Within PBEsol, rhombohedral Co4 Ni2 Pt1 in R3m is found to have a magnetic moment per atom of 1.20 μB/atom.